Simulation summary

1. EuAuGe [Imm2, #44]: r2SCAN imaginary part of the interband dielectric function at 0.5 eV 41, imaginary part of the interband dielectric function at 0.75 eV 26, imaginary part of the interband dielectric function at 1 eV 22, imaginary part of the interband dielectric function at 1.25 eV 19, imaginary part of the interband dielectric function at 1.5 eV 15, imaginary part of the interband dielectric function at 2 eV 17